At the HSE06 ΔSCF on r2SCAN+rVV10 geometries level, an N atom (in C10H24N3W; bonded to C and W, and to Hf of the surface) of the adsorbed product of the step O-H* + W(NtBu)2(NMe2)2 → O-W(NtBu)2(NMe2)* + HNMe2 on OH-terminated m-HfO$_{2}$(-111) (terminal OH: 2.3 nm⁻², bridging OH: 2.3 nm⁻²) (areal coverage of 0.76 per square nanometer) (remark: its lab check passed, but had no case like this; the product may have lower forms) shows a BE(N 1s) relative to E$_{vac}$ of the surface prior to adsorption (single-line experimental calibration) of 401.97 eV.
According to HSE06 ΔSCF on r2SCAN+rVV10 geometries, an N atom (in a molecule with no bond to the surface; bonded to 2 C and Zr; accepting an H bond from N; one of 4 alike) of intact adsorbed Zr(NEtMe)4 on β-Si3N4(0001) with 6.0 NH2 and 6.0 NH per nm² (coverage 0.67 per nm²) (remark: its lab check passed, but had no case like this) has a BE(N 1s) relative to E$_{vac}$ of the surface prior to adsorption (single-line experimental calibration) of 402.04 eV and a ΔBE(N 1s) vs. the substrate peak of 1.61 eV.